formula & space group & case & method & result \\
\hline
vanadium tin selenide (V$_2$Sn$_3$Se$_{10}$) & P-3m1 & under 2 GPa pressure & PBEsol+DMFT & largest lasting moment of a d shell in the paramagnet 1.221 μB; largest instantaneous moment of a d shell 2.081 μB; mass enhancement of the quasiparticles 2.009 \\
MnFe$_2$Pt$_2$Ni$_5$ intermetallic & P4/mmm & - & PBEsol+DMFT & largest lasting moment of a d shell in the paramagnet 3.319 μB; largest instantaneous moment of a d shell 3.524 μB \\